Calculated properties

formula & functional & remark & result \\
\hline
a-SiO$_{0.687}$N$_{0.875}$ & r2SCAN+rVV10 & a learned potential made the glass; this method failed its lab check; its conductivities tend to be low & AF thermal conductivity at 100 K 0.473 W m-1 K-1; AF thermal conductivity at 150 K 0.748 W m-1 K-1; AF thermal conductivity at 200 K 0.957 W m-1 K-1; AF thermal conductivity at 250 K 1.11 W m-1 K-1; AF thermal conductivity at 400 K 1.40 W m-1 K-1; AF thermal conductivity at 500 K 1.50 W m-1 K-1 \\
a-Sb$_{27}$Ge$_{17}$Te$_{50}$Se$_{6}$ & r2SCAN+rVV10 & a learned potential made the glass; this method failed its lab check; its conductivities tend to be low & AF thermal conductivity at 600 K 0.147 W m-1 K-1 \\